First-principles data

Q: What does r2SCAN meta-GGA give for substitutional Mo at the Al site of the Σ5 (210)[001] symmetric tilt grain boundary in CsCl-type RuAl (solute on the Al site 2.1 Å away from the interface plane, boundary area of 1.19 nm² per solute atom) (remark: not checked against measurements)?
A: The E_seg vs. substitutional solute in bulk RuAl (E_seg < 0: segregation favored) is 0.46 eV.

Q: What does LC-ωPBE-D3(BJ)/SMD//B3LYP-D4 give for OH⁻/N(CH3)4⁺ etching of the Si-H bond of Si(OH)3-H in water (associative route in 1 M pre-associated etchant with 3 extra explicit solvent waters) (remark: this method missed its lab check; B3LYP-D4 and ωB97M-V disagree, so the saddle may be misplaced)?
A: The Gibbs free energy barrier at 25 °C (largest rise from the reactants or any preceding minimum) is 55.6 kJ mol⁻¹ and the log10 of the per-bond transition state theory rate in s⁻¹ at 25 °C with 1 M preformed etchant complex is 3.1.

Task: estimate the PBEsol on HSE06 geometries result for the (K_i + C_Si) complex in low quartz (SiO2) (charge 0, spin 1/2, about C1 symmetry, nucleus: O with 1 C at 1.31 Å and 1 Si at 1.62 Å, 1.31 Å from the atom with the most spin).
Answer: ¹⁷O A_iso -72.7 MHz, ¹⁷O anisotropic HFCC A_aniso (A∥ = A_iso + 2A_aniso) -15.7 MHz, C_Q(¹⁷O) -9.47 MHz and integrated spin magnetization in the atom's Voronoi volume 0.099 electrons

Task: estimate the r2SCAN on r2SCAN+rVV10 geometries result for the reaction Al-N + H2 → Al-H + H-N of one molecule with one Al-N bond in Al3O3N (amorphous) (one representative site: d(Al–N) = 1.85 Å, attacked Al neighbors 2 O + 2 N, leaving N neighbors 4 Al, ∠Al–N–Al = 85°, 107°, 125° from this bond) (remark: the same calculation in r2SCAN+rVV10 missed its lab check on reaction energies; a learned potential made the glass; other bonds change too; the search is unsure in glasses with a metal; the attacked bond doesn't fully break).
Answer: energy change on reaction, starting from the free gas and the gas-free glass (negative when favoured) 2.10 eV

Task: estimate the r2SCAN ΔSCF on r2SCAN+rVV10 geometries result for a C atom (in C5HF6O2; bonded to H and 2 C) of reacted hexafluoroacetylacetone (enol) (split into C5HF6O2 (on Cu) and H (on O)) on bare Cu2O(111) (coverage 0.81 per nm²) (remark: not checked against measurements; another termination may be more stable; the surface is metastable, as it has a lower form; includes a rearrangement of the slab; other products may be lower; less sure, as electrons probably drifted into a level that the hole pulls down).
Answer: ΔBE(C 1s) vs. C bonded to H and 2 C in Hhfac(g) -2.11 eV and final-state (screening) part of the C 1s shift (relative to C bonded to H and 2 C in gaseous Hhfac) -2.08 eV

Q: What does HSE06 ΔSCF on r2SCAN+rVV10 geometries give for a surface N atom (bonded to 3 Al, and to C of the adsorbate; 0.2 Å above the adsorbate-free surface's top heavy atom) beside intact adsorbed hexafluoroacetylacetone (enol) on clean (10-10)-oriented AlN surface (1.08 nm⁻² coverage) (remark: its lab check passed, but had no case like this; at best metastable, as a reacted form is lower)?
A: The N 1s binding energy (referenced to the vacuum level of the adsorbate-free surface, calibrated to one measured line) is 402.70 eV and the N 1s core-level shift with respect to the substrate line is 1.58 eV.

Q: What does ωB97M-V/SMD//B3LYP-D4 give for aqueous Si–Si hydrolysis of the silicon model cluster SiH(SiH3)2–SiH3 (in neat water with 4 additional explicit waters, direct route without adduct formation) (remark: this method missed its lab check)?
A: The ΔE_elec of the reactant complex vs. separated reactants is -22.8 kJ mol⁻¹, the electronic energy of the transition state relative to the separated reactants (Si-O forms, Si-Si breaks and H transfer) is 95.0 kJ/mol and the electronic energy ΔE of the product complex referenced to the free reactants is -72.8 kJ mol⁻¹.

Q: What does r2SCAN molecular dynamics give for one impact of a neutral 35 eV Ar atom on bare (100)-oriented MgO surface (incident along the normal, aimed at a point 0.1 Å from the middle of the widest gap between the top atoms, on a line that passes 1.40 Å from O at the top and 1.45 Å from Mg at the top, slab at 0 K) (remark: not checked against measurements; one trajectory, not a mean)?
A: The angle of emergence of the backscattered Ar from the normal is 17 ° and the angle through which the reflected Ar projectile is deflected from its original direction is 163 °.

Task: estimate the optB88-vdW//rev-vdW-DF2 result for the reaction SiH4* → SiH3* + H* on Si-terminated C54-TiSi2(111) precovered with 15.4 F per nm² (1.36 nm² cell) (remark: the same calculation in rev-vdW-DF2 missed its lab check on clean surfaces' barriers; the layer has a lower arrangement that the search missed; the surface itself rearranges; counts from the reactant's rearranged layer; may include a further rebuilding of the surface; the barrier may be too low, as DFT didn't follow the whole path).
Answer: energy of the activated complex relative to the reactant in the gas phase 1.09 eV

Task: estimate the rev-vdW-DF2//r2SCAN+rVV10 result for the reaction Ti(NMe2)4 → Ti(NMe2)3* + NMe2* (dissociative adsorption) on Cu(100) surface, no adsorbates or surface termination groups (slab model with a 1.01 nm² lateral cell) (remark: r2SCAN+rVV10 missed its lab check on barriers; crowded by its periodic images).
Answer: activation barrier relative to the adsorbed state 0.54 eV, E_TS − E(separated reactants) -0.62 eV, energy barrier of the reverse step 0.08 eV and ΔE‡_overall, largest rise from any state to a subsequent one 0.54 eV

Q: What does r2SCAN meta-GGA give for a Ga atom (bonded to 4 O at 1.86 to 1.92 Å) in amorphous InGaO_x (In/Ga = 1/5) (pristine, quenched model 7) (remark: such values missed their lab check; a learned potential made the glass)?
A: The ⁷¹Ga quadrupole coupling constant (C_Q) is -23.0 MHz and the electric field gradient asymmetry parameter is 0.35.

Task: estimate the transition-state theory on RPBE//r2SCAN+rVV10 result for the ligand transfer F* + TiCl4 → Cl* + TiFCl3, which hands Cl to a top Sc atom (originally bonded to 6 F) on six-coordinated surface site of ScF3(100) (periodic surface cell, 1.62 nm² in area) (remark: r2SCAN+rVV10 missed its lab check on barriers; a higher saddle may lie on the way; a lower path may exist).
Answer: log10 of the reaction rate per free site (s⁻¹) from the gas at 1 Torr and 350 °C -3.8

Q: What does r2SCAN meta-GGA give for Si substituting for Co at the coincidence interface of B20 CoSi(001) with Ti(0001) (substituting on the most open Co site, one antisite atom per 1.15 nm², matched at 6:15 surface cells, rotated by 0°, Ti strained by 3.4% and -0.5%) (remark: not checked against measurements; an idealized interface, with no sites tried inside the Ti; the partner has distorted; r2SCAN probably overstates its magnetism; a lower, rearranged form isn't counted; may not be fully relaxed; the host has moments that may be an artifact; the interface was relaxed in a higher electronic state)?
A: The E_seg vs. substitutional solute in bulk CoSi (E_seg < 0: segregation favored) is -1.50 eV.

Q: What does r2SCAN ΔSCF give for an O atom (neighbours Ga at 1.84 Å (which has 4 O), In at 2.10 Å (6 O), In at 2.16 Å (5 O); 2.51 Å from the defect) at interstitial H (charge -1; as H on metal; nearest metals In at 1.8 Å, In at 1.9 Å, Ga at 2.6 Å, Ga at 3.0 Å and Ga at 3.1 Å) in amorphous InGaO_x (In/Ga = 1/2) (remark: not checked against measurements; a learned potential made the glass; usually not the lowest form at this charge; includes a lasting rearrangement of the glass; without the cell's charged background, about 0.2 eV higher per unit of positive charge)?
A: The XPS chemical shift ΔE_b of the O 1s level relative to its mean in the defect-free film is -0.32 eV.

Q: What does DFT (PBEsol) give for Cr at the coincidence-site interface formed by Ru(0001) and WC-structure TaN(0001) with Ta termination (1 solute per 1.01 nm², 16:13 surface unit cell match, twist angle 13.9°, TaN strain 2.2% and 2.2%) (remark: not checked against measurements; an idealized interface, with no sites tried inside the TaN)?
A: The solute binding energy at the most stable site relative to a substitutional site in bulk Ru, negative if bound is -0.07 eV.

Q: What does LC-ωPBE-D3(BJ)/SMD//B3LYP-D4 give for the aqueous cleavage of the Si-N bond of Si(OH)2F-NHSiH3 (a cluster model of silicon nitride) by HO2⁻ (keeping its O-O bond) (3 further explicit waters, etchant at 1 mol/L, associative path) (remark: this method missed its lab check)?
A: The reactant-complex free energy at 25 °C, referenced to the free reactants is -20.3 kJ mol⁻¹, the G(TS1) − G(separated reactants) for Si–O formation at 25 °C is 13.1 kJ mol⁻¹, the ΔG of the first intermediate (adduct) vs. separated reactants at 25 °C is -15.3 kJ mol⁻¹, the Gibbs free energy of the second intermediate (adduct) relative to the separated reactants at 25 °C is 8.4 kJ mol⁻¹, the Gibbs free energy of TS3 (Si-N bond cleavage) relative to the separated reactants at 25 °C is 24.3 kJ mol⁻¹ and the ΔG_PC relative to isolated reactants (T = 25 °C) is -37.9 kJ mol⁻¹.